Simulation summary

## formation of the SnClI2⁺/Cl⁻ ion pair in electron collisions with free SnCl2I2 molecules
PBE0-D3(BJ)//ωB97X-D3(BJ) results
remark: not checked against measurements
0 K thermochemical limit for the reaction: 7.83 eV

## amorphous Ta2O5 surface with an OH density of 4.7 nm⁻², reaction Mo(PhEt)2 → Mo(PhEt)* + PhEt (Mo(PhEt)2 = bis(ethylbenzene)molybdenum), 1.27 nm² cell, gas at 10 Pa
transition-state theory on rev-vdW-DF2//r2SCAN+rVV10 results
remark: this method missed its lab check on sticking probabilities; a lower path may exist; crowded by its periodic images; from a constrained structure, not a true saddle; one patch of a glass that a learned potential made; the slab has a lower form; with estimated vibrations
log10 of the net rate per site in s⁻¹ at 150 °C, ignoring competing reactions: -17.6
log10 of the net rate per site in s⁻¹ at 250 °C, ignoring competing reactions: -14.6
log10 of the net rate per site in s⁻¹ at 350 °C, ignoring competing reactions: -12.6
log10 of the net rate per site in s⁻¹ at 450 °C, ignoring competing reactions: -11.1

## oxygen vacancy with incorporated hydrogen near the interface between amorphous Al2O3 and the amorphous InGaZnO4 beneath it, 0.7 Å into the amorphous InGaZnO4 from interface 2
HISS results
remark: one site in one model; a lower structure may be missing; the passivant doesn't stay bonded at the defect; an unsure charge correction; not checked against measurements
reaction energy for defect passivation using H2 molecules as source or sink of atoms, Fermi level at the middle of the amorphous InGaZnO4 band gap (exothermic negative): -2.20 eV

## reaction chd* → cyclo[CH2CHCHCHCHCH]* + H* on Si-terminated tetragonal MoSi2(112), chd: 1,3-cyclohexadiene
rev-vdW-DF2 results
remark: this method missed its lab check
activation energy from the adsorbed reactant: 1.44 eV
Ea,app (from the gas-phase reactant): -0.56 eV

## ZrO2 (P42/nmc), interstitial Si
HSE06 hybrid DFT results
remark: the guest may have taken a host atom's site
nearest-neighbour distance dNN of Si (neighbour: O), charge 0: 1.68 Å

## bare Pnma-NiSi(010) (shortest cell edge along b), Cl atom (bonded to Si; one of 5 alike) of intact adsorbed Si2Cl6, coverage 0.89 per nm²
PBEsol ΔSCF on r2SCAN+rVV10 geometries results
remark: not checked against measurements; the thin slab distorts; the surface is metastable, as it has a lower form; at best metastable, as a reacted form is lower; a charge-transfer final state, so the main line may lie higher
Cl 2p3/2 binding energy shift relative to Cl bonded to Si in gas-phase Si2Cl6 (work function of the adsorbate-free surface added): -1.12 eV

## c-BAs, vacancy on the B sublattice (V_B), net spin 2 μB at charge -1 and 1 μB at charge -2
HISS results
remark: the spin is unsure
configuration coordinate displacement ΔQ for the -1/-2 transition: 2.11 amu^½ Å
max. atomic displacement, -1/-2: 0.11 Å

## aqueous conversion of [Cu(C6H5O7)(OH)(H2O)]²⁻ (distorted square pyramidal, doublet, ligand bound by 1 alcohol OH and 2 carboxyl O, protonated at coordinated alcohol O) to [Cu(C6H5O7)(OH)(H2O)2]²⁻ (octahedral, doublet, ligand bound by 1 alcohol OH and 2 carboxyl O, protonated at coordinated alcohol O), balanced by liquid water; ligand, in any protonation state: citrate
PBE0-D3(BJ)/SMD//B3LYP-D4 with no outer waters results
remark: not checked against measurements
standard Gibbs energy change at 25 °C: 15.8 kJ/mol

## an N dangling bond (backed by three Ga) near the interface of Si3N4 on the polar faces of GaN, 1.1 Å into the GaN from interface 2, the N face, (000-1), of GaN against Si3N4, Fermi level at the VBM of GaN, against H2 molecules
HSE06 hybrid DFT results
remark: one site in one model; not checked against measurements
formation energy starting from the H-saturated site, charge state q = 0: 2.64 eV
formation energy starting from the H-saturated site, charge state q = -1: 4.01 eV

## reaction dmap* → CH3N(CH3)CH2C(CH3)O* + H* on Si-terminated NiSi2(111), dmap: 1-dimethylamino-2-propoxide
r2SCAN+rVV10//rev-vdW-DF2 results
remark: not checked against measurements
ΔE of reaction with adsorbates at infinite separation: 0.63 eV

## clean Ru(0001) vs. amorphous Al2O3 with 7.2 OH/nm², initial uptake of bis(ethylcyclopentadienyl)ruthenium after the inhibitor 3-hexyne (100 Pa; a full layer wherever it stays), precursor at 10 Pa
transition-state theory on rev-vdW-DF2//r2SCAN+rVV10 (no better than guessing on published processes) results
remark: this method missed its lab check on sticking probabilities; first steps on ideal surfaces, not a film's selectivity; one patch of a glass that a learned potential made; the slab has a lower form; this approach missed its lab check on selectivity; uptake on Ru(0001) is rough
log10 of the Ru(0001)/Al2O3 uptake rate ratio at 150 °C: -1.3
log10 of the Ru(0001)/Al2O3 uptake rate ratio at 250 °C: -1.0
log10 of the Ru(0001)/Al2O3 uptake rate ratio at 350 °C: -0.7

## the gas-phase ion-pair formation e⁻ + CFCl2I → CFCl2⁺ + I⁻ + e⁻
PBE0-D3(BJ)//ωB97X-D3(BJ) results
remark: not checked against measurements
0 K thermochemical limit for the reaction: 7.04 eV